{"compound": "bare NiSi (010) substrate (Pnma axes, b < a, c)", "system": "surface Ni atom (bonded to 4 Si, and to C of the adsorbate; 0.3 Å above the adsorbate-free surface's top heavy atom) beside reacted Cr(CO)6 (split into C5CrO5 (on Ni and Si) and CO (on Ni)), adsorption density 0.89 nm⁻²", "method": "r2SCAN ΔSCF on r2SCAN+rVV10 geometries", "remark": "its lab check passed, but had no case like this; the thin slab distorts; the surface is metastable, as it has a lower form; its calibration, in a metal, may not carry over; other products may be lower", "Fermi-referenced Ni 2p3/2 XPS binding energy calibrated to a single measured peak [eV]": 853.32}
{"compound": "the second transition state in the aqueous cleavage of the Ge-Ge bond of Ge(GeH3)(OH)2-GeH3 (a cluster model of germanium) by HCl", "system": "3 further explicit waters, etchant at 1 mol/L, its parts already together, direct path with no adduct; at this point: 2 H transfers", "method": "ωB97M-V/SMD//B3LYP-D4", "intrinsic atomic orbital partial charge on the central germanium atom [e]": 1.16, "IAO charge on the leaving Ge [e]": -0.24}
{"compound": "regular Al–O bond near the interface between amorphous InGaZn4O7 and amorphous Al2O3 on top of it", "system": "1.3 Å into the amorphous Al2O3 from interface 2, total charge 0, reaction: among the atoms of Al-O + HF, a step that breaks Ga-O, In-O, Zn-F, Zn-O, O-Al, O-H, Al-O and Al-O and forms In-O, Zn-O, O-Al, O-H, O-Al, Al-O, Al-F and Al-F", "method": "r2SCAN+rVV10", "remark": "one path at one site in one model; a more direct path may be much lower; more than one step, with one saddle converged; not checked against measurements", "transition-state energy relative to the isolated neutral site and gas-phase HF [eV]": 1.41}
{"compound": "B-doped Si3Ge (P-4m2, 2.08% of Si sites substituted, 7.5×10²⁰ cm⁻³)", "system": "ordered alloy, periodic array of neutral dopants, site beside 4 Si, at the undoped r2SCAN lattice, site symmetry -42m, no spin-orbit coupling", "method": "HSE06 on r2SCAN geometries", "remark": "not checked against measurements; another form is close in energy, and other methods may prefer it", "Fermi level depth below the valence band maximum (undoped host, rigid-band approximation, same hole concentration) [eV]": 0.277, "density of states at the Fermi energy for a rigid-band model of the pristine host with equal hole density [per eV per cm³]": 4.4e+21}
{"compound": "HI adsorbate on the Al/Ni-terminated NiAl(110) facet", "method": "rev-vdW-DF2", "remark": "this method missed its lab check; some starts fell apart, so it may be short-lived", "adsorption energy (negative values indicate binding) [eV]": -0.36}
{"compound": "Ni_4 cluster on monolayer WSe2", "system": "adsorbed without reacting with the surface", "method": "r2SCAN+rVV10", "remark": "this method missed its lab check; rests on an intact structure that is metastable against reacting with the surface; the flat form isn't level", "energy of the heaped or upright form less the flat-lying form [eV]": -0.65}
{"compound": "reduced-density amorphous InGaZnO4 (ρ = 4.75 g cm⁻³)", "system": "H atom (neighbours In at 1.75 Å (which has 3 O); nearest O at 2.96 and 3.03 Å) at an O vacancy holding one H (charge +1; as H on metal; the missing O was bonded to 2 In and 1 Zn; nearest metals In at 2.1 Å, Zn at 2.5 Å, In at 2.6 Å, Zn at 2.9 Å and Zn at 3.7 Å)", "method": "LAK on r2SCAN geometries", "remark": "such values missed their lab check, which had only other elements; a learned potential made the glass", "²H quadrupole coupling constant C_Q [MHz]": 0.065, "EFG tensor asymmetry": 0.01}
{"compound": "tBuCOOH adsorbed on β-Si3N4(0001) with 6.0 NH2 and 6.0 NH per nm²", "system": "intact molecule, surface coverage 0.67 nm^-2", "method": "r2SCAN+rVV10", "net Bader charge of the adsorbate [e]": -0.11, "adsorbate-induced shift of the vacuum level [eV]": 0.41}
{"compound": "H-covered Si(001)-2×1, strained by −1.5% in its plane", "system": "reaction C (second layer) + Si (top layer) → C (top layer) + Si (second layer) (direct exchange between the top two layers; the two bonded atoms swap places directly, with no adatom or vacancy to help), 2.29 nm² cell", "method": "transition-state theory on HSE06-D3(BJ)//r2SCAN+rVV10", "remark": "not checked against measurements; a spin crossing wasn't calculated; a structure isn't fully relaxed; its electronic state is in doubt", "log k (base 10, s⁻¹), 400 °C": -9.7, "log k (base 10, s⁻¹), 600 °C": -4.3, "log k (base 10, s⁻¹), 800 °C": -0.9, "log k (base 10, s⁻¹), 1000 °C": 1.4}
{"compound": "beta-Ga2O3 (C2/m) containing 1.6×10²¹ zirconium atoms per cubic centimeter in place of 4.17% of its gallium atoms", "system": "neutral dopant in a periodic supercell, site coordinated by 6 O, undoped r2SCAN lattice parameters, Cs site symmetry, without SOC", "method": "TASK on r2SCAN geometries", "remark": "not checked against measurements", "Fermi energy measured from the bottom of the conduction band in the dopant-free host with as many added electrons and a uniform neutralizing background [eV]": 1.288}
{"compound": "TS of the oxidative addition Ir(CH2CHCH2)(CO)3(g) + NH3(g) → IrH(CH2CHCH2)(NH2)(CO)3(g)", "system": "singlet reaction channel", "method": "ωB97X-D3(BJ)", "abs(ν_imag) [1/cm]": 1277, "Hirshfeld charge of the first reactant fragment [e]": 0.07}
{"compound": "bare molybdenum(110)", "system": "reaction [CH2O]* + Mo(cht)(CO)3 → [CH2O]Mo(cht)(CO)2* + CO (Mo(cht)(CO)3 = tricarbonyl(cycloheptatriene)molybdenum) at a full inhibitor layer of trimethoxy(propyl)silane (bound by Si(nPr)(OMe)3 → SiC5H13O2* + CH2O* + ½ H2; 2.0 per nm²), 1.54 nm² periodic slab, gas held at 10 Pa", "method": "transition-state theory on optB88-vdW//r2SCAN+rVV10", "remark": "not checked against measurements; a spectator ligand has slipped on or left its metal; no saddle was found; the products lie above the transition state; with estimated vibrations", "log10 of the net rate per site in s⁻¹ at 150 °C, ignoring competing reactions": -27.8, "log10 of the net rate per site in s⁻¹ at 250 °C, ignoring competing reactions": -22.4, "log10 of the net rate per site in s⁻¹ at 350 °C, ignoring competing reactions": -18.7}
{"compound": "H-covered Si(001)-2×1", "system": "band of the bend of SiH bonded to three Si (2 modes per cell) at the reacting site before the step BH3(g) + H* → BH2* + H2(g) (at a surface Ge atom next to Si), 2.4 nm² cell", "method": "DFT (PBEsol)", "remark": "not checked against measurements", "IR intensity per cell with the field normal to the surface [km/mol]": 0.2}
{"compound": "amorphous Al2O3 film on amorphous InGaZnO4", "system": "O atom (bonded to 3 Al at 1.78 to 1.83 Å; 5.3 Å into the amorphous Al2O3 from the interface) in a stack", "method": "r2SCAN ΔSCF on HSE06 geometries", "remark": "atoms' shifts narrowly missed their lab check; one small model of the interface; the band offset between the layers probably has the wrong sign", "ΔEB(O 1s) referenced to the average line position inside the a-InGaZnO4 layer [eV]": 0.61}
{"compound": "self-trapped holes (a peroxide at charge +2) in amorphous Ga-Zn oxide (Ga:Zn = 1:2)", "system": "on atoms within a few Å of an O site at the top of the valence band, originally bonded to Zn at 1.86 Å, Zn at 1.87 Å, Zn at 1.87 Å, Fermi level at the conduction band minimum, against the perfect film", "method": "HSE06 (relaxed in HSE06)", "remark": "a learned potential made the glass; not checked against measurements, and a related check on crystals missed; one site in one model; the holes would rather be in the valence band", "defect formation energy E^f[X^q] for q = +2 [eV]": 4.92}
{"compound": "sinoite (Si2N2O)", "system": "O_N-H_i complex, charge +1, spin 1/2, about C1 symmetry, nucleus: N with 3 Si at 1.72 to 1.73 Å, 2.52 Å from the atom with the most spin", "method": "r2SCAN on HSE06 geometries", "remark": "this charge is never the stable one", "¹⁴N nuclear quadrupole coupling constant [MHz]": -2.08, "N↑ − N↓ in the atom's Voronoi cell [electrons]": 0.039}
{"compound": "the reaction Zn(C2H5)(acac)* → Zn(C2H5)* + acac* on Ir(111)", "system": "acac: acetylacetonate", "method": "harmonic transition-state theory on RPBE//rev-vdW-DF2", "log10 of the rate constant of the forward reaction in s⁻¹ at 200 °C": 13.0, "log10 of the rate constant of the forward reaction in s⁻¹ at 300 °C": 13.1, "log10 of the rate constant of the forward reaction in s⁻¹ at 400 °C": 13.1, "log10 of the reverse rate constant in s⁻¹ at 300 °C, per site at unit coverages": 9.1, "log10 of the fraction of gas-phase collisions with the surface that lead to reaction at 300 °C": -7.4}
{"compound": "Pt adatom on free-standing monolayer 2H-MoS2", "method": "hybrid DFT (HSE06)", "remark": "not checked against measurements", "binding energy of the free neutral atom to the sheet (positive if bound) [eV]": 2.24}
{"compound": "AlH2(acac) fragment on mixed-terminated (Al/Ir) IrAl(110)", "system": "acac: acetylacetonate", "method": "rev-vdW-DF2", "remark": "this method missed its lab check on binding energies; a bond is so stretched that an adsorbate may be little more than its pieces", "ΔG of adsorption at 200 °C and a pressure of 10 Pa, harmonic adsorbate model [eV]": -2.29, "ΔG of adsorption at 300 °C and a pressure of 10 Pa, harmonic adsorbate model [eV]": -2.02, "ΔG of adsorption at 400 °C and a pressure of 10 Pa, harmonic adsorbate model [eV]": -1.74}
{"compound": "BaMg2Sn2", "space_group": "P4/nmm", "system": "r²SCAN geometry", "method": "DFT (r2SCAN)", "a-axis ρ₀λ figure of merit in the constant-mean-free-path approximation [×10⁻¹⁶ Ω m²]": 34.2, "c-axis ρ₀λ figure of merit in the constant-mean-free-path approximation [×10⁻¹⁶ Ω m²]": 543, "resistivity × mean free path (constant MFP, based on direction-averaged conductivity) [×10⁻¹⁶ Ω m²]": 49.8}
{"compound": "amorphous In-Ga oxide (In:Ga = 3:1)", "system": "O atom (bonded to 2 In and 1 Ga at 1.85 to 2.13 Å), defect-free, quenched sample 3", "method": "LAK on r2SCAN geometries", "remark": "such values missed their lab check; a learned potential made the glass", "electric quadrupole coupling constant C_Q of the O-17 nucleus [MHz]": 3.43}
{"compound": "substrate-free HfO2 film 8 cation layers thick, cut parallel to the (112) plane of the tetragonal P42/nmc crystal", "system": "hkl for a 3.6 × 3.6 × 5.2 Å cell, ε_biax = +1.5%, bare", "method": "r2SCAN+rVV10", "remark": "not checked against measurements; it may have no barrier to the lower form; only metastable", "average Bader charge per cation in cation layer 1 from the higher-E_vac surface [e]": 2.57, "average Bader charge per cation in cation layer 2 from the higher-E_vac surface [e]": 2.62, "average Bader charge per cation in cation layer 3 from the higher-E_vac surface [e]": 2.68, "average Bader charge per cation in cation layer 4 from the higher-E_vac surface [e]": 2.67, "average Bader charge per cation in cation layer 5 from the higher-E_vac surface [e]": 2.65, "average Bader charge per cation in cation layer 6 from the higher-E_vac surface [e]": 2.65}
{"compound": "RuTi", "space_group": "Pm-3m", "system": "Mo solute, chemical-potential range limited by precipitation of the pure elements or by vacancies forming spontaneously, without other compounds as competing phases", "method": "DFT (r2SCAN)", "remark": "this method missed its lab check; this route is in doubt", "activation energy for Ru-vacancy-mediated diffusion at equilibrium under Ru-rich conditions, referenced to the most stable site [eV]": 7.86, "Q (V_Ru mechanism, equilibrium, Ti-rich, from the most stable site) [eV]": 5.49}
{"compound": "dissociative attachment process e + ZrOCl2 → Cl + ZrOCl⁻ in the gas phase", "method": "ωB97M-V//ωB97X-D3(BJ)", "remark": "not checked against measurements; spin-contaminated", "thermochemical threshold at 0 K [eV]": 3.57}
{"compound": "gas-phase dissociative electron attachment e⁻ + Ti(NMe2)(OH)2 → Ti(OH)2 + NMe2⁻", "method": "B2GP-PLYP-D3(BJ)//ωB97X-D3(BJ)", "remark": "not checked against measurements", "thermochemical threshold at 0 K [eV]": 3.08}
{"compound": "short-circuited CoSi2(111)/GaN(0001)/CoSi2(111) capacitor with a wurtzite film and Si-terminated electrodes", "system": "monodomain film of 8 cation layers, CoSi2 in the fluorite structure strained to match it, abrupt interfaces", "method": "LDA on r2SCAN+rVV10 geometries", "remark": "not checked against measurements; an electrode reconstructed; a band edge is near the Fermi level in r2SCAN+rVV10, so carriers may spill into the film", "through-thickness electric field in the film (positive along P, negative against it) [MV/cm]": 4.5}
{"compound": "gaseous GaCl(NH3)", "system": "name: amminechlorogallium", "method": "CCSD(T)//ωB97X-D3(BJ)", "remark": "not checked against measurements; the ion is at best metastable", "negative-ion vertical detachment energy (ion made up of loosely held fragments) [eV]": 0.49}
{"compound": "lutetium- and tantalum-codoped Hf0.5Zr0.5O2, space group Pbcn (No. 60), cation-site fractions 6.25% Lu and 6.25% Ta", "system": "zero pressure, one Hf14Zr14Lu2Ta2O64 SQS", "method": "DFT (r2SCAN)", "remark": "not checked against measurements", "total energy difference with respect to the polar Pca2_1 polymorph [meV per formula unit]": 37.2}
{"compound": "CH3CH dissociation into CH3 and CH on the Si-terminated (011) surface of MnP-type RhSi (lattice axes b < a < c)", "method": "harmonic transition-state theory on optB88-vdW//rev-vdW-DF2", "remark": "the same calculation in rev-vdW-DF2 missed its lab check on barriers", "log10 of the rate constant of the forward reaction in s⁻¹ at 200 °C": -8.2, "log10 of the rate constant of the forward reaction in s⁻¹ at 300 °C": -4.5, "log10 of the rate constant of the forward reaction in s⁻¹ at 400 °C": -1.8, "log10 of the reverse rate constant in s⁻¹ at 300 °C, per site at unit coverages": -2.6}
{"compound": "amorphous In-Ga-Zn oxide (In:Ga:Zn = 2:1:1)", "system": "In atom (bonded to 6 O; to 7 O without the defect; 3.62 Å from the defect) at an O vacancy (charge +2; the missing O was bonded to 3 In and 1 Zn; nearest metals In at 2.2 Å, In at 2.2 Å, In at 2.4 Å, Zn at 2.9 Å and In at 3.6 Å)", "method": "HSE06 on r2SCAN geometries", "remark": "such values missed their lab check, which had only other elements; a learned potential made the glass; includes a lasting rearrangement of the glass; the sign means little, as η is near 1", "C_Q(¹¹⁵In) [MHz]": 187}
{"compound": "Ta(NH)Cl(ads) → TaNCl(ads) + H(ads) on ε-TaN(10-11) (N termination)", "method": "r2SCAN+rVV10//rev-vdW-DF2", "remark": "the same calculation in rev-vdW-DF2 missed its lab check", "forward barrier Ea,fwd, referenced to the adsorbed reactant [eV]": 0.84}
{"compound": "Cu", "space_group": "Fm-3m", "system": "silver as a solute on the (100) face, (9 -1 1) vicinal without reconstruction, 11.4 Å wide terraces separated by steps running along [011], Ag–Ag spacing 7.6 Å parallel to the steps", "method": "RPBE on rescaled PBEsol geometries", "remark": "not checked against measurements; the binding is too near zero to tell its sign", "energy gain on moving from the preferred terrace site to the preferred step site (positive if more stable at the step) [eV]": 0.05, "change in step formation energy per unit length when Ag moves from a terrace site to a step site [meV/Å]": -7, "log₁₀ of the step/terrace Boltzmann population ratio per site at 25 °C (lowest-energy site of each, dilute limit)": 0.9, "log₁₀ of the step/terrace Boltzmann population ratio per site at 200 °C (lowest-energy site of each, dilute limit)": 0.6, "log₁₀ of the step/terrace Boltzmann population ratio per site at 400 °C (lowest-energy site of each, dilute limit)": 0.4}